DFT results

Calculations on In2SeS in P-6m2, no. 187 (under an applied pressure of 1.5 GPa) with r²SCAN+D4 yield a calculated band gap of 0.87 eV.

With WC, we obtain for TiHf2NbO8 in Cmmm (+2.4% biaxial strain in the (001) plane) a calculated band gap of 0.00 eV.

Calculations on ScTaO4 in Cmmm with HSE06 yield a calculated band gap of 4.12 eV.

Calculations on carbon dioxide (CO2) in P6_222, no. 180 with HSE06@PBE yield a calculated band gap of 8.46 eV.

Calculations on ZnGaScO4 in R3m, no. 160 with PBE yield a calculated band gap of 2.50 eV.

With PW91, we obtain for IrCo in R-3m (-2.25% biaxial strain in the (0001) plane, other dimensions held) (remark: not the ground state) a calculated band gap of 0.00 eV.

With LDA, we obtain for Sn2GeSiN4 in Pmc2_1, no. 26 a calculated band gap of 0.56 eV.

With HSE06@PBE, we obtain for wurtzite zinc sulfide in P6_3mc, no. 186 a calculated band gap of 3.38 eV. When it is measured, the band gap is 3.91 eV (2H, 2 K, gap at Gamma).

With HSE06@PBE, we obtain for a sheet of In4Se3S (+4% biaxial strain in its plane) a calculated band gap of 1.39 eV.

Calculations on GaInSb2 in P3m1, no. 156 (ε_[1-100] = +3%, uniaxial) with WC yield a calculated band gap of 0.00 eV. Measurements on unstrained Ga0.5In0.5Sb (alloy, F-43m) find a band gap of 0.34 eV.

Calculations on Cd2SeS in P-4m2 (+2% uniaxial strain along [100], other dimensions held) with PBE0@PBE yield a calculated band gap of 2.27 eV.

With LDA+U, we obtain for AsFe2SbO6 in R3m (remark: not the ground state) a calculated band gap of 1.46 eV.

Calculations on NbLi4O4 in I4/m, no. 87 ((001) plane strained biaxially by +1.5%, remaining dimensions unchanged) with PBEsol yield a calculated band gap of 0.00 eV.

Calculations on SnCdS2 in Cm with HSE06@PBE yield a calculated band gap of 0.73 eV.

With revTPSS, we obtain for MoTiSnTe6 in Cm, no. 8 a calculated band gap of 0.00 eV.

Calculations on an atomically thin sheet of tungsten disulfide (WS2) with LDA (VWN) yield a calculated band gap of 0.00 eV.

With PBE, we obtain for ZrHfS2Se2 in P3m1, no. 156 a calculated band gap of 0.45 eV.

With PBE, we obtain for HfZr2O6 in P-3m1 (at 2 GPa) a calculated band gap of 3.45 eV.

Calculations on TiMg2SiO6 in R3, no. 146 with LDA yield a calculated band gap of 3.37 eV.

With GW (G0W0@PBE), we obtain for CaKCO3F in P-6m2, no. 187 (under biaxial strain of -3.6% in the (0001) plane) a calculated band gap of 6.97 eV.

With GW (G0W0@PBEsol), we obtain for SnGeSSe in P2_1/m, no. 11 (under biaxial strain of -1.5% in the (001) plane) a calculated band gap of 0.52 eV.

With PBEsol, we obtain for PtMnAs in F-43m, no. 216 (ferromagnetic (001) sheets with alternating magnetization) a calculated band gap of 0.00 eV.

Calculations on ScZnInO4 in R3m with LDA+U yield a calculated band gap of 2.02 eV.

With PBE, we obtain for AgBa2Sb in Fm-3m, no. 225 (under biaxial strain of +0.5% in the (110) plane) a calculated band gap of 0.24 eV.